Calculated properties

| crystal | system | method | d(C–I) of the breaking bond [Å] | breaking-bond C-I MBO | forming Ir–C bond length [Å] | MBO of the forming Ir–C bond | forming Ir–I bond length [Å] | MBO of the forming Ir–I bond |
|---|---|---|---|---|---|---|---|---|
| transition state of the gas-phase oxidative addition Ir(Me-amd)(CO)2 + CH3CH2I → Ir(Me-amd)(C2H5)I(CO)2 | singlet path; Me-amd: N,N'-dimethylacetamidinate | ωB97X-D3(BJ) | 2.53 | 0.66 | 2.67 | 0.30 | 2.76 | 0.47 |